Simulation summary

Cr1 Mo2 N4 Nb1 (space group P3m1)
functional: MACE-MPA-0 (machine-learned potential)
elastic modulus C44: 160.3 GPa
Poisson's ratio (Voigt–Reuss–Hill average): 0.307
longitudinal sound speed in the polycrystalline material: 8.465 km s⁻¹
transverse sound velocity v_t of the polycrystalline aggregate: 4.470 km s⁻¹
elastic Debye temperature θ_D: 693.0 K

ordered Cd0.4Hg0.6Te (space group R3m)
functional: Stillinger-Weber (force field)
elastic modulus C44: 14.87 GPa
Poisson's ratio (Voigt–Reuss–Hill average): 0.328
longitudinal sound speed in the polycrystalline material: 2.993 km s⁻¹
transverse sound velocity v_t of the polycrystalline aggregate: 1.515 km s⁻¹
elastic Debye temperature θ_D: 156.4 K